Calculated properties

Q: What does rev-vdW-DF2//r²SCAN+rVV10 give for GaMe3 adsorbed on hydroxylated α-Al2O3(0001), with 15.3 bridging OH per nm² (coverage 0.73 per nm², intact) (remark: not checked against measurements)?
A: The E_slab+ads − E_slab − E_ads,free is -0.99 eV.